Simulation summary

According to PBEsol, Rh2Ge (space group P-62m, No. 189) has a lowest Γ-point phonon frequency excluding acoustic modes (imaginary reported as negative) of -32.35 1/cm.
At the r2SCAN level, ordered Si0.5Ge0.375Sn0.125 (space group R3m, No. 160) shows a lowest Γ-point phonon frequency excluding acoustic modes (imaginary reported as negative) of 51.60 1/cm.